tetragonal In4Al3N7 [I-4m2], point defect C_N (site 3 of 4), with 14.3% carbon | DFT-r2SCAN | a-axis lattice constant: 3.317 Å | c: 34.09 Å | average distance from the impurity site to the 4 nearest atoms: 2.121 Å | relative change in volume per atom: 1.826 %
tetragonal La2RuPt3P4 [P-4m2] | DFT-r2SCAN | a-axis lattice constant: 4.256 Å | c: 9.731 Å
orthorhombic Mg3Zn4O7 [Imm2], point defect In_Mg (site 2 of 2), 1 in every 6 substituted | DFT-r2SCAN | a-axis lattice constant: 3.262 Å | lattice constant b: 22.80 Å | c: 4.581 Å | average distance from the impurity site to the 4 nearest atoms: 2.107 Å | relative change in volume per atom: 3.063 %
cubic Ag7In [Fm-3m] | DFT-r2SCAN | a-axis lattice constant: 8.289 Å
orthorhombic Sr2Zn4In3Ge [C222] | DFT-r2SCAN | a-axis lattice constant: 6.342 Å | lattice constant b: 6.413 Å | c: 11.38 Å
cubic Mn2CoAl [F-43m], vanadium-for-Mn substitution (next to 4 Co and 4 Mn), 1 in every 16 substituted | DFT-r2SCAN (remark: doubtful) | a-axis lattice constant: 5.930 Å | average distance from the impurity site to the 8 nearest atoms: 2.507 Å | relative change in volume per atom: 1.202 %
orthorhombic Si8CGe7 [Pmm2], point defect Bi_Si (site 4 of 6), 1 in every 16 substituted | DFT-r2SCAN | a-axis lattice constant: 3.883 Å | lattice constant b: 7.707 Å | c: 10.80 Å | average distance from the impurity site to the 4 nearest atoms: 2.625 Å | relative change in volume per atom: 2.455 %
monoclinic Ac2SiI2 [C2/m] | rev-vdW-DF2 | a-axis lattice constant: 7.992 Å | lattice constant b: 4.623 Å | c: 11.30 Å | ρ: 6.025 g/cc | avg. NN distance rNN: 3.269 Å | Si–neighbour distance averaged over the 6 closest atoms: 3.176 Å